crystal	symmetry	system	method	result
Mg3MnTe4	P-4m2, no. 115	-	r²SCAN	largest atomic moment 4.39 μB; magnetisation 0.00 T; lead of parallel spins over the best other order -49 meV per magnetic atom
Y2Zn3	Immm, no. 71	-	r²SCAN	spin polarisation of the current, negative for the minority spin 0.00 %; lowest plasma frequency of any direction 2.95 eV; highest plasma frequency of any direction 5.20 eV; resistivity times mean free path 13.2 10⁻¹⁶ Ω m²; resistivity times mean free path, along the best axis 8.2 10⁻¹⁶ Ω m²; resistivity times mean free path, along the worst axis 23.9 10⁻¹⁶ Ω m²
In5P3Te3	Pmm2, no. 25	-	r²SCAN	shear modulus 23 GPa; Young's modulus 58 GPa
SrAl9ZrO15(BO3)	P6_3/m, no. 176	-	HSE	calculated band gap 7.17 eV
monoclinic sodium metathioantimonite	C2/c, no. 15	-	r²SCAN+rVV10	shear modulus 17 GPa; Young's modulus 43 GPa
CaMn2As2	P-3m1, no. 164	start: HSE06	DFT (HSE06)	band gap of the HSE06 run from which G0W0 starts 1.00 eV
K4Si23	Pm-3n	(211) surface	r²SCAN	surface energy 0.71 J/m²
Re4As5S4	F-43m, no. 216	-	r²SCAN	density 8.44 g/cm³; energy above competing phases 9 meV/atom; cohesive energy 4.73 eV/atom; states at Fermi level 0.21 per eV per atom
Sc3Se2S	Immm, no. 71	-	r²SCAN	contrast of the reflectance between polarisations at 633 nm 13 points; mean ε2 of the transitions between bands from 800 to 2500 nm 17.6; mean absorption of a small sphere in water from 700 to 1350 nm 7.8 μm² per μm³; mean absorption of a small sphere in water from 400 to 700 nm 38.4 μm² per μm³
Y2MgZn3	P-3m1, no. 164	-	r²SCAN	volume 20.7 Å³ per atom
wurtzite-stannite CZGeS	Pmn2_1, no. 31	-	perturbation theory (r²SCAN)	electronic permittivity, as AMSET was given it 7.7
AgZnGaSe3	Cm	-	HSE	least vertical distance from the electrons' band to the next, near its edge, in HSE06, up to 5 eV 1.89 eV